{"formula": "YNiGa5", "sg": "P4/mmm", "xc": "r2SCAN", "states at the Fermi level [per eV per atom]": 0.37}
{"formula": "Y7SbSe5", "sg": "Cmcm", "xc": "r2SCAN+rVV10", "states at the Fermi level [per eV per atom]": 0.46}
{"formula": "Ca8NiCu2", "sg": "C2/m", "xc": "r2SCAN+rVV10", "states at the Fermi level [per eV per atom]": 0.74}
{"formula": "Ni12Al3Ge", "sg": "P4/mmm", "xc": "r2SCAN", "states at the Fermi level [per eV per atom]": 0.59}
{"formula": "Ni4PtZn5", "sg": "P4/mmm", "xc": "r2SCAN", "states at the Fermi level [per eV per atom]": 0.28}
{"formula": "Y3Sb", "sg": "P42/n", "xc": "r2SCAN+rVV10", "states at the Fermi level [per eV per atom]": 0.74}
{"formula": "HfMnP", "sg": "Pnma", "xc": "r2SCAN", "states at the Fermi level [per eV per atom]": 0.21}
{"formula": "NiRh2Se4", "sg": "C2/m", "xc": "r2SCAN", "states at the Fermi level [per eV per atom]": 0.31}